DFT results

bare RuAl(110) surface, Ru atom (bonded to 7 C, and to 2 Al and Ru of the surface) of intact adsorbed (2,4-dimethylpentadienyl)(ethylcyclopentadienyl)ruthenium, surface coverage 1.00 nm⁻² by r²SCAN ΔSCF on r²SCAN+rVV10 geometries (remark: not checked against measurements; partly dissociated, with a bond stretched by over 18%; less sure for a transition metal in a compound) → core-level Ru 3d5/2 binding-energy shift (relative to Ru bonded to 10 C in gaseous Ru(EtCp)(dmpd), after adding the adsorbate-free surface's work function) -1.01 eV, initial-state part of the Ru 3d5/2 shift (relative to Ru bonded to 10 C in gaseous Ru(EtCp)(dmpd), after adding the adsorbate-free surface's work function) 1.84 eV, final-state (screening) part of the Ru 3d5/2 shift (relative to Ru bonded to 10 C in gaseous Ru(EtCp)(dmpd), after adding the adsorbate-free surface's work function) -2.85 eV
bare AlN(10$\bar{1}$0) surface, Ru atom (bonded to 5 C, and to 2 N and 2 Al of the surface) of adsorbed RuCp2 (with a ligand detached from its metal), surface coverage 1.08 nm⁻² by r²SCAN ΔSCF on r²SCAN+rVV10 geometries (remark: not checked against measurements; partly dissociated, with a bond stretched by over 18%; less sure for a transition metal in a compound) → core-level Ru 3d5/2 binding-energy shift (relative to Ru bonded to 10 C in gaseous RuCp2) 0.37 eV, initial-state part of the Ru 3d5/2 shift (relative to Ru bonded to 10 C in gaseous RuCp2) 2.01 eV, final-state (screening) part of the Ru 3d5/2 shift (relative to Ru bonded to 10 C in gaseous RuCp2) -1.64 eV